## amorphous Ga2O3, O atom (neighbours Ga at 1.86 Å (which has 5 O), Ga at 1.90 Å (4 O), Ga at 1.95 Å (4 O); 2.54 Å from the defect) at interstitial H (charge 0; as H on metal; nearest metals Ga at 1.8 Å, Ga at 2.3 Å, Ga at 2.7 Å, Ga at 3.0 Å and Ga at 3.0 Å)
LAK on r2SCAN geometries results
remark: a learned potential made the glass; this form is never the stable one in HSE06
¹⁷O isotropic hyperfine coupling constant: -40.1 MHz
¹⁷O hyperfine principal value (smallest in magnitude): -32.1 MHz
intermediate-magnitude principal component of the oxygen-17 hyperfine interaction: -32.3 MHz
principal ¹⁷O hyperfine coupling constant of largest magnitude: -56.0 MHz

## low-density a-InGaZnO4 (ρ = 5.24 g/cm³), O atom (neighbours Zn at 1.91 Å (which has 3 O), In at 2.06 Å (4 O), In at 2.29 Å (6 O); 1.98 Å from the defect) with the most spin in its sphere at an O vacancy holding one H (charge 0; as H on metal; the missing O was bonded to 1 In and 2 Zn; nearest metals Zn at 1.8 Å, In at 1.9 Å, Zn at 2.1 Å, Zn at 2.5 Å and Zn at 3.2 Å)
HSE06 on r2SCAN geometries results
remark: not checked against measurements; a learned potential made the glass; this form is never the stable one in HSE06
¹⁷O isotropic hyperfine coupling constant: -69.0 MHz
¹⁷O hyperfine principal value (smallest in magnitude): -44.0 MHz
intermediate-magnitude principal component of the oxygen-17 hyperfine interaction: -45.0 MHz
principal ¹⁷O hyperfine coupling constant of largest magnitude: -119 MHz

## amorphous indium gallium zinc oxide with an atomic ratio of In:Ga:Zn = 1:3:2, O atom (neighbours Ga at 1.81 Å (which has 4 O), Ga at 1.82 Å (3 O), In at 2.20 Å (6 O); 2.49 Å from the defect) at an O vacancy (charge +1; the missing O was bonded to 1 In and 2 Ga; nearest metals Ga at 1.8 Å, Ga at 1.9 Å, In at 2.7 Å, Zn at 3.4 Å and In at 3.5 Å)
r²SCAN results
remark: not checked against measurements; a learned potential made the glass; this form is never the stable one in HSE06
¹⁷O isotropic hyperfine coupling constant: -40.4 MHz
¹⁷O hyperfine principal value (smallest in magnitude): -29.4 MHz
intermediate-magnitude principal component of the oxygen-17 hyperfine interaction: -29.6 MHz
principal ¹⁷O hyperfine coupling constant of largest magnitude: -62.2 MHz